Calculated properties

Calculations on ScSbO₄ in Cmmm with MACE-MPA-0 (machine-learned potential) yield a shear modulus (Hill average) of 84.13 GPa, a Young's modulus (Hill average) of 214.9 GPa, a Poisson's ratio (Hill average) of 0.278, a longitudinal speed of sound in a polycrystal of 7.252 km/s, a transverse speed of sound in a polycrystal of 4.024 km/s and an elastic Debye temperature of 578.3 K.